Task: estimate the PBEsol+DMFT result for a (100)-oriented SrPdP surface [I4₁md, No. 109] (slab thickness = 8.4 Å).
Answer: calculated band gap 0.00 eV

Q: What does PBEsol give for Mo₃Zn₂N [P4₁32, No. 213]?
A: The calculated band gap is 0.00 eV.

Task: estimate the HISS result for the (11-20) surface of Na2LiCoH6 [P-3m1] (7.5 Å film).
Answer: calculated band gap 4.43 eV

Q: What does PBEsol give for Au₂Cu₃AgIn₈ [P1, No. 1]?
A: The calculated band gap is 0.00 eV.